First-principles data

## FeGe16Si6O44(PO4) (space group C2, #5), (201) surface
r2SCAN results
remark: may be polar
surface energy: 1.22 J/m²

## KHf4Ta2N9 (space group C2/m, #12)
r2SCAN results
density: 8.24 g/cc
energy relative to competing phases: 44 meV/atom
energy of cohesion: 6.87 eV per atom